Crystal, Space group, Case, Functional, Remark, Result
TiZrCN, "R3m, no. 160", "N_C^{×} defect, cell size N_atoms = 28", r²SCAN, -, mean outward displacement of first-shell atoms from the defect site 0.014 Å; max. displacement of host atoms 0.029 Å
Ga2TaNbO8, "I-42d, no. 122", -, GGA-PBEsol, -, volume per atom 12 A^3/atom
bismuth orthosilicate, "I-43d, no. 220", "Si_Bi^{×} defect, cell size N_atoms = 38", GGA-PBEsol, -, M_tot per cell 0.999 μ_B; maximum atom-resolved spin moment 0.324 μ_B
cubic perovskite PbSnO3, Pm-3m, -, GGA-PBEsol, -, Hill shear modulus 86.67 GPa; isotropic Young's modulus in the Voigt–Reuss–Hill (VRH) scheme 220.8 GPa; c11 293.6 GPa; c12 97.17 GPa; c44 79.72 GPa
Li2GeSe2S, "Cc, no. 9", -, GGA-PBE, -, D_calc 3.324 g/cc; nearest-neighbor distance averaged over all atoms 2.395 Å; lattice parameter along the a axis 6.834 Å; b lattice parameter 12.60 Å; cell parameter along the c axis 6.600 Å; β (conventional cell) 103.6 degrees
rock-salt zirconium mononitride, "Fm-3m, no. 225", "B_N defect, dopant: B, 25%", GGA-PBEsol, -, DOS within ~0.4 eV of EF 0.294 states/eV per atom
MnCoNi2, "Pmmm, no. 47", -, SevenNet-0 (machine-learned potential), not the ground state; without LO-TO splitting, top zone-centre optical mode 250 cm⁻¹
BiSb3O2S4, -, isolated sheet, HSE06+D3(BJ), doubtful, VBM depth below vacuum 6.0 eV